- trigonal InScO₃ in No. 156, with the lattice vectors of LuScO₃: LDA calculated E_g (direct) 2.094 eV